Calculated properties

ZnSiN2 (zinc silicon nitride) in R3m
functional: PBE
theoretical direct band gap: 0.583 eV

GeH, neutral Ge vacancy in a sheet, 36-atom cell
functional: rev-vdW-DF2
electron affinity: 4.27 eV

alpha-cristobalite GeO2 in P41212
functional: SevenNet-l3i5+D3(BJ) (machine-learned potential)
formation energy: -1.64 eV/atom
experiment: GeO2 (phase not stated): formation enthalpy -138.7 kcal/mol (crystalline)

ordered Si0.5Sn0.5 in P6_3mc, (10-10) surface plane, d_slab = 3.7 Å, hydrogen termination
functional: HSE06@PBE
ionisation energy: 5.30 eV